crystal & system & functional & remark & energy of solution at the energetically preferred site (w.r.t. the free gas, negative means bound, median of 5 model cells) [eV] \\
\hline
glassy Nb$_2$O$_5$ & one N2 molecule & r2SCAN on r2SCAN+rVV10 geometries & not checked against measurements; a learned potential made the glass; in some cells the energy may include a settling of the glass & 0.05 \\
glassy TiSi$_2$O$_6$ & one triplet O2 molecule & PBE0-D3(BJ) on r2SCAN+rVV10 geometries & not checked against measurements; a learned potential made the glass; the search can miss sites where the gas takes an electron or reacts & -0.23 \\